crystal, symmetry, case, method, remark, result
Pt2AuGa2, "P4/mbm, No. 127", "(100) surface plane, 7.4 Å thick", r2SCAN+D3(BJ)-ATM, -, DOS within ~0.2 eV of E_F 0.320 states/eV per atom
La3Y3PSb5, "P1, No. 1", -, PET-OMat-S (machine-learned potential), -, aggregate shear-wave velocity V_S 2.261 km s⁻¹; θ_D^el 238.3 K
PbCdSn2Te3Se, Pmmm, -, GGA-PBEsol, -, density 7.168 g/cm³; nearest-neighbor distance averaged over all atoms 2.998 angstrom; unit cell dimension a 4.326 angstrom; b-axis length 6.280 angstrom; length of lattice vector c 8.687 angstrom; Se–neighbour distance averaged over the 6 closest atoms 3.018 angstrom
CoCu5, "Pm, No. 6", -, PBEsol+DMFT, -, theoretical band gap 0.00 eV
HfTiNbN3, "P3m1, No. 156", "(11-20) surface plane, 9.3 Å thick", HSE, -, DOS within ~0.2 eV of E_F 0.325 states/eV per atom
ramsdellite titanium dioxide, "Pnma, No. 62", -, GGA-PBEsol, doubtful: two programs disagree under PBEsol, spectral reflectance at 589 nm 21.34 %; k at 193 nm 1.010
2H delafossite copper aluminum oxide, -, "substitutional tellurium on the copper site, 1 out of 8", DD-RSH-CAM, -, theoretical largest E_g near the Fermi energy 0.580 eV; theoretical ε(lowest unoccupied) − ε(highest occupied) 0.000 eV; total spin moment per cell 1 μB; largest local magnetic moment (spin contribution) 0.261 μB
MgIn8, I4/mmm, -, r²SCAN, -, theoretical band gap 0.00 eV
HfNbSnS6, P312, "sheet, 2 layers", DFT-LDA, -, DOS within ~0.2 eV of E_F 0.231 states/eV per atom
TiMo2S3Se3, "Cm, No. 8", -, DFT-LDA, -, V/N 18.2 Å³/atom
MgHgZn2Se4, "I-4, No. 82", -, DD-RSH-CAM, -, theoretical band gap 2.30 eV
zinc metastannate, "Pnc2, No. 30", "(010) surface plane, 7.8 Å thick", GGA-PBEsol, -, specific surface energy 1.17 J m⁻²
Rh2Cu2Zn3, "R-3m, No. 166", -, AM05, doubtful: it includes the strain energy of another functional's geometry, formation energy from the elements -0.21 eV atom⁻¹
CaZnAs, "C2/m, No. 12", -, r²SCAN, -, formation energy from the elements -0.90 eV atom⁻¹
Sr2Pt3Zn6, "P-62m, No. 189", "(10-10) surface plane, 13.3 Å thick", r²SCAN, -, nearest-neighbor distance averaged over all atoms 2.634 angstrom; geometric slab thickness excluding atomic radii 11.40 angstrom; minimum nearest-neighbour distance 2.455 angstrom
ScTiPd6, "P4/mmm, No. 123", "substitutional gold on the palladium site (next to 8 Pd and 4 Ti), 1 out of 24", r²SCAN, -, unit cell dimension a 3.946 angstrom; length of lattice vector c 7.847 angstrom; ⟨d⟩ from the doped site to its 12 NNs 2.780 angstrom; change in cell volume per atom 0.491 %